Calculated properties

compound; case; functional; remark; NQCC C_Q for ¹⁷O [MHz]
amorphous indium gallium zinc oxide with an atomic ratio of In:Ga:Zn = 2:1:1; "O atom (bonded to 2 Ga and 1 Zn; 3.43 Å from the defect) at interstitial H (charge +1; as a hydroxyl; nearest metals Ga at 2.4 Å, Ga at 2.6 Å, Ga at 2.8 Å, In at 3.1 Å and Zn at 3.1 Å)"; HSE06 on r²SCAN geometries; "such values missed their lab check; a learned potential made the glass"; -4.78